Q: What does r²SCAN+rVV10//rev-vdW-DF2 give for the reaction Al(CH3)2Cl* → Al(CH3)Cl* + CH3* on Al-terminated θ-CuAl2(001) precovered with 3.8 (Cp) per nm² (1.83 nm² cell) (remark: the same calculation in rev-vdW-DF2 missed its lab check on clean surfaces' barriers; the surface itself rearranges; an adsorbed state may be short-lived; the barrier may be far too high, as the path may not begin at the reactant's lowest pose; the layer rearranges into a higher form than its reference, and a lower one may exist; the search may have missed a lower arrangement of the layer)?
A: The forward activation barrier from the adsorbed reactant is 1.65 eV.

Task: estimate the r²SCAN+rVV10//rev-vdW-DF2 result for the reaction HfH(cyclo[CCHCHCHCH])CpCl* → HfH(cyclo[CCHCHCHCH])Cl* + (Cp)* on Hf/N-terminated HfN(100) (remark: the same calculation in rev-vdW-DF2 missed its lab check; the barrier may be far too high, as the path may not begin at the reactant's lowest pose; the saddle is mainly another motion than the bond's breaking).
Answer: forward activation barrier from the adsorbed reactant 0.88 eV

Task: estimate the RPBE//rev-vdW-DF2 result for the reaction Al(C2H5)2(Cp)* → Al(C2H5)2* + (Cp)* on Al-terminated RuAl(100) (remark: an adsorbate's ring lies on the surface, and has nearly left its metal).
Answer: forward activation barrier from the adsorbed reactant 0.37 eV

Task: estimate the RPBE//rev-vdW-DF2 result for the step cyclo[CH(SiI)CHCHCHCH]* → cyclo[CH(Si)CHCHCHCH]* + I* on silicon-terminated HfSi(210) (axes b < c < a).
Answer: forward activation barrier from the adsorbed reactant 0.26 eV

Q: What does RPBE//rev-vdW-DF2 give for CH₂CCHCCH₂(ads) → CH₂CCHCCH(ads) + H(ads) on NiSi(010) (Ni/Si termination, b < a < c) (remark: the barrier may be too low, as DFT didn't follow the whole path)?
A: The forward activation barrier from the adsorbed reactant is 1.32 eV.

Task: estimate the rev-vdW-DF2 result for the reaction MoCp2Cl2* → MoCpCl2* + (Cp)* on Mo(110) precovered with 14.3 Zn per nm² (1.75 nm² cell) (remark: this method missed its lab check on clean surfaces' barriers; the path may rise further; only an estimate, as no saddle converged).
Answer: forward activation barrier from the adsorbed reactant 1.55 eV and transition-state level on the energy profile, with the gas-phase reactant as zero 0.32 eV

Task: estimate the optB88-vdW//rev-vdW-DF2 result for the decomposition of surface-bound CH₂OH to surface-bound CHOH and H on Si-terminated ZrSi₂(021) (c < a < b) (remark: the same calculation in rev-vdW-DF2 missed its lab check).
Answer: forward activation barrier from the adsorbed reactant 1.23 eV

Task: estimate the RPBE//rev-vdW-DF2 result for Al(CH₃)₂Cl(a) → Al(CH₃)Cl(a) + CH₃(a) at the Al-terminated Ni₂Al₃(10-11) surface.
Answer: forward activation barrier from the adsorbed reactant 0.26 eV and transition-state level on the energy profile, with the gas-phase reactant as zero -0.67 eV

Task: estimate the r²SCAN+rVV10//rev-vdW-DF2 result for the reaction AlCpI2* → AlI2* + (Cp)* on Al-terminated NiAl(100) (remark: the same calculation in rev-vdW-DF2 missed its lab check; an adsorbate's ring lies on the surface, and has nearly left its metal; the top lies below the separated reactants or products).
Answer: forward activation barrier from the adsorbed reactant -0.02 eV

Task: estimate the optB88-vdW//rev-vdW-DF2 result for Ru(acac)2(CO)₂(ads) → Ru(acac)2(CO)(ads) + CO(ads) on O-precovered Ru(0001) (5.0 O/nm²) (1.59 nm² cell, acac: acetylacetonate) (remark: the same calculation in rev-vdW-DF2 missed its lab check on clean surfaces' barriers).
Answer: forward activation barrier from the adsorbed reactant 0.25 eV and difference in gas-referenced transition-state energy between the covered and clean surfaces (covered − clean) 0.48 eV

Task: estimate the rev-vdW-DF2 result for Mo(CO)₆(ads) → Mo(CO)₅(ads) + CO(ads) on Si-terminated MoSi₂(112) (tetragonal phase) precovered with 6.1×10¹⁴ Cl atoms/cm² (1.65 nm² cell) (remark: this method missed its lab check on clean surfaces' barriers; the surface itself rearranges; the search may have missed a lower arrangement of the layer; may include a further rebuilding of the surface).
Answer: forward activation barrier from the adsorbed reactant 1.58 eV and transition-state level on the energy profile, with the gas-phase reactant as zero 1.07 eV

Q: What does optB88-vdW//rev-vdW-DF2 give for the reaction CH3CH2OH* → CH3CH2O* + H* on Rh(111) precovered with 1.9 (Cp) per nm² (1.57 nm² cell) (remark: the same calculation in rev-vdW-DF2 missed its lab check on clean surfaces' barriers)?
A: The forward activation barrier from the adsorbed reactant is 0.67 eV and the activation barrier for the back reaction starting from separately adsorbed products is 0.80 eV.

Q: What does optB88-vdW//rev-vdW-DF2 give for the reaction Mo(C6H6)2* → Mo(cyclo[CCHCHCHCHCH])(C6H6)* + H* on Si-terminated Mo5Si3(110) (remark: the same calculation in rev-vdW-DF2 missed its lab check)?
A: The forward activation barrier from the adsorbed reactant is 0.85 eV and the transition-state level on the energy profile, with the gas-phase reactant as zero is -0.35 eV.

Q: What does optB88-vdW//rev-vdW-DF2 give for the reaction SiH3CH3* → SiH2CH3* + H* on Si-terminated tetragonal WSi2(112) precovered with 8.0 Cl per nm² (1.24 nm² cell) (remark: the same calculation in rev-vdW-DF2 missed its lab check on clean surfaces' barriers; the surface itself rearranges; the layer rearranges into a lower form than its reference; the layer has a lower arrangement that the search missed; counts from the reactant's rearranged layer; the top may be too high, as its layer is in a higher form than the reactant's; may include a further rebuilding of the surface)?
A: The forward activation barrier from the adsorbed reactant is 1.90 eV.

Q: What does RPBE//rev-vdW-DF2 give for the reaction SiH3N(CH3)2* → SiH2N(CH3)2* + H* on Ru/Si-terminated CsCl-type RuSi(110) precovered with 2.1 tmm per nm² (0.97 nm² cell, tmm: trimethylenemethane) (remark: an adsorbed state may be short-lived; it may split as it lands)?
A: The forward activation barrier from the adsorbed reactant is 0.38 eV.

Q: What does rev-vdW-DF2 give for the reaction Ir(C2H4)2(acac)* → Ir(CH3C(O)CC(CH3)O)(C2H4)2* + H* on Ir(111) precovered with 5.6 NH per nm² (1.61 nm² cell, acac: acetylacetonate) (remark: this method missed its lab check on clean surfaces' barriers; the layer has a lower arrangement that the search missed; the layer rearranges into a higher form than its reference, and a lower one may exist; the search may have missed a lower arrangement of the layer)?
A: The forward activation barrier from the adsorbed reactant is 1.23 eV, the transition-state level on the energy profile, with the gas-phase reactant as zero is -0.12 eV and the difference in gas-referenced transition-state energy between the covered and clean surfaces (covered − clean) is 1.69 eV.